Calculated properties

Cl2Co2O3Te [No. 11] | HSE06 | calculated least direct gap: 4.18 eV | calculated band gap with spin-orbit coupling: 4.11 eV
C12H8N2O4Pd [No. 14] | r2SCAN+rVV10 | calculated least direct gap: 2.26 eV
CaF8Pd2 [No. 12] | r2SCAN | calculated least direct gap: 1.48 eV
Al2SiO4F2 [Pnma] | HSE06 | calculated least direct gap: 8.08 eV | calculated band gap with spin-orbit coupling: 8.08 eV